First-principles data

Compound  Case  Theory  Remark  Result
Pb-doped monoclinic Hf₀.₅Zr₀.₅O₂ (P21/c) with Pb on 6.25% of cation sites and charge-compensating vacancies on 3.12% of O sites  cell and ions relaxed to zero stress, single Hf₁₅Zr₁₅Pb₂O₆₂ SQS cell  GGA-PBEsol  not checked against measurements  calculated bandgap (counting any defect levels) 2.9 eV
5-ML WS₂ with AbA/BcB/AbA/CaC/AbA interlayer registry  site letters run upward through the stack, cations lowercase and anions uppercase  HSE06 on r²SCAN+rVV10 geometries  not checked against measurements  calculated bandgap 1.7 eV
wurtzite AlN with Zn on 8.33% of the cation sites and Ta on 4.17% of the cation sites  stress-free, one quasi-random Al42Zn4Ta2N48 cell, lowest unconstrained path found for polarization reversal in 48 formula units  HSE06 on r²SCAN+rVV10 geometries  -  calculated bandgap (at the transition state) 3.8 eV
(La, Ta) co-doped rutile TiO₂ with 1 La and 1 Ta on Ti sites in 16 formula units  minimum-energy configuration among those examined, symmetry P1, at zero applied stress  DD-PBE0 on r²SCAN+rVV10 geometries  not checked against measurements; the rutile cell is partly reconstructed; the rutile cell can't hold a distortion that may lower it  calculated bandgap 3.3 eV